At the DFT (r2SCAN) level, Lu2TeO6 in P2/c (no spin) shows an atomic volume of 12 Å³/atom.
According to r2SCAN+U, HoCdMnScO6 in Pc has an atomic volume of 11 Å³/atom.